compound; space group; functional; remark; total magnetic moment per atom [μB per atom]
SiC; P-3m1; DFT-r2SCAN; -; 0.00
Sr₅CaSn₂Se₄S₄; Cm; r²SCAN+rVV10; -; 0.00
Cs₃KPd₂C₄; Cm; DFT-r2SCAN; -; 0.00
ZnGa₃Al₂As₆; P4̄m2; DFT-r2SCAN; -; 0.00
Ag₂HgSiTe₄; Pmn2₁; DFT-r2SCAN; -; 0.00
ScInSe2; R-3m; DFT-r2SCAN; -; 0.00
Na4Ca4Mn8Sn3Sb5; P4mm; DFT-r2SCAN; -; 0.00
BiTaS₂; P6₃/mmc; rev-vdW-DF2; -; 0.00
LiSrCa₄BiS₂F₁₀; I4mm; r²SCAN+rVV10; -; 0.00
CH₂B₃N₃; Pmm2; r²SCAN+rVV10; -; 0.00
Ti2NbMo3Ga2; C2; DFT-r2SCAN; the magnetic order is undecided; 0.10
AgNiCoO4; Pbcm; DFT-r2SCAN; -; 0.00
MgSi₂B₂O₈; Pnma; DFT-r2SCAN; -; 0.00
BONH2; Cc; DFT-r2SCAN; -; 0.00
La8(N3)N4F11; C2/m; r²SCANh; -; 0.00
Pd₃BeZn₂; P4/mmm; DFT-PBEsol; -; 0.00
Ag₄Sn; R3̄m; r²SCAN+rVV10; -; 0.00
Sn3GeTe4; R3m; r²SCAN+rVV10; -; 0.00
Zr₃TiO₈; I4̄2m; r²SCAN+rVV10; -; 0.00
ZnIn₂NF₅; Pmn2₁; r²SCAN+rVV10; -; 0.00
Cu₂MgIn₂S₅; Cm; DFT-r2SCAN; -; 0.00
ZnPtTeO₆; P4₂nm; DFT-HSE06; -; 0.00
Bi3Sb; R3m; rev-vdW-DF2; -; 0.00
MgZnNi₃O₈; R3̄m; DFT-HSE06; -; 0.00